triclinic C16H22Br6F2N2Si [P-1] | BEEF-vdW | electron effective mass 2.29 m_0
PbC2O4 [C2/c], +1.6% biaxial strain in the (010) plane, other dimensions held | vdW-DF2 (remark: doubtful) | electron effective mass 3.26 m_0
Sr2In2Se5 [Ima2] | PBEsol | electron effective mass 0.26 m_0
YAlGeO5 [Pbam] | r2SCAN | electron effective mass 0.49 m_0
InRhF6 [R-3] | PBEsol | electron effective mass 2.32 m_0
monoclinic Pb5HgS6 [C2/m], +0.8% biaxial strain parallel to (001) | HSE06 | electron effective mass 0.22 m_0
triclinic C20H17N3O3 [P1] | r2SCAN+D3(BJ) (remark: doubtful) | electron effective mass 4.55 m_0
tetragonal Ca2ZrTiO6 [P4/mmm] | PBEsol (remark: doubtful) | electron effective mass 0.65 m_0
triclinic C22H12S4 [P-1], external pressure of 4 GPa | MS0 | electron effective mass 2.75 m_0
NaLiRaSnS4 [I-4] | r2SCAN | electron effective mass 0.40 m_0
MgBi2O4 [C2/m], at 3 GPa | HSE06 | electron effective mass 0.65 m_0
orthorhombic MgHgZnS3 [Imm2] | GLLB-SC | electron effective mass 0.20 m_0
orthorhombic KTlAu2I4 [I222], -3.6% biaxial strain parallel to (010) | r2SCAN (remark: doubtful) | electron effective mass 1.02 m_0
tetragonal MgBeZn2S4 [I-42m] | HSE06 | electron effective mass 0.25 m_0
tetragonal NaLiBeGeSe4 [I-4], +1% strain along the [001] axis, no transverse cell relaxation | PBEsol | electron effective mass 0.66 m_0
rhombohedral CdGaSbSe [R3m] | rSCAN | electron effective mass 0.05 m_0